Within PBE, the Pb₃S₂Se (112̄0) surface (space group No. 164) (4.3 Å film) is found to have a conduction band minimum below the vacuum level of 3.13 eV.
Within PBE, the neutral V_F defect in scheelite-type ZnCaF₄ (24-atom cell, from the pure elements) is found to have a ΔE_f of 5.46 eV.
the In₅Mg (101̄0) surface (space group No. 189) (10.1 Å film) was studied in r2SCAN (remark: doubtful: it includes the strain energy of another functional's geometry), where its surface energy equals 0.37 J/m².
Within GFN1-xTB (tight binding), Al5GaNP2As3 (space group Cm) is found to have a V/N of 20.1 A^3/atom.